Simulation summary

PET-OMat, harmonic, on a structure that the potential relaxed and DFT didn't gives SnVO2 (Cmcm) a lowest optical phonon at Γ (negative if imaginary) by a learned potential of 35 cm⁻¹, a highest phonon at Γ without the LO shift by a learned potential of 523 cm⁻¹, a lowest phonon among the waves that double the cell (negative if imaginary) by a learned potential of 22 cm⁻¹, a most imaginary phonon (negative, or 0 if there is none) by a learned potential of 0 cm⁻¹, a top of the phonon spectrum by a learned potential of 527 cm⁻¹ and a mean phonon frequency by a learned potential of 260 cm⁻¹.